Within PBEsol, a neutral indium monovacancy (site 3 of 4) in ordered In0.5Ga0.5P0.25As0.75 in Pm (32 atoms/cell) is found to have a calculated gap between filled and empty levels of 0.000 eV.
Within GFN1-xTB (tight binding), substitutional iron on the silicon site (site 3 of 3) in 6H-silicon carbide in P6_3mc (1-in-24 replacement) is found to have a calculated gap between filled and empty levels of 0.469 eV.
Within HSE06, C substituting for O in ceria (CeO2) in Fm-3m (6.25% C) is found to have a calculated gap between filled and empty levels of 0.997 eV, a net spin moment of the cell of 2 μB and a largest spin moment on one atom of 0.766 μB.
Within LDA, a neutral H vacancy in LiOH in P4/nmm (24-atom cell) is found to have a calculated gap between filled and empty levels of 0.000 eV.
Within r²SCAN, substitutional tin on the gallium site (next to 1 As and 3 Sb) in ordered GaAs0.5Sb0.5 in Pmn2_1 (1-in-16 replacement) is found to have a calculated gap between filled and empty levels of 0.000 eV.
A neutral scandium monovacancy (site 3 of 3) in ordered Sc0.625In0.375N in Amm2 (32 atoms/cell) was studied in r²SCAN0, where its calculated gap between filled and empty levels equals 0.000 eV.
Substitutional indium on the bismuth site (6-fold site) in laitakarite (Bi4Se3) in R-3m (1-in-16 replacement) was studied in rVV10, where its calculated gap between filled and empty levels equals 0.000 eV.
Al substituting for C (site 3 of 4) in AgC4NH3I in P-1 (1 in 16) was studied in DSH, where its calculated gap between filled and empty levels equals 2.591 eV, its net spin moment of the cell equals 1 μB and its largest spin moment on one atom equals 0.257 μB.
Pb substituting for Sn in ZnSnPAs in I212121 (25% Pb) was studied in PBEsol, where its calculated gap between filled and empty levels equals 0.000 eV.
Substitutional bismuth on the tellurium site (4-fold site) in Tl2SnTe5 in Fmmm (1-in-20 replacement) was studied in HSE06, where its calculated gap between filled and empty levels equals 0.000 eV.
Within BEEF-vdW, titanium monotelluride (TiTe) in I4_1md is found to have a calculated gap between filled and empty levels of 0.000 eV.
Substitutional titanium on the tantalum site in K4Ta3BiO12 in Im-3m (1-in-6 replacement) was studied in PBE0, where its calculated gap between filled and empty levels equals 0.000 eV.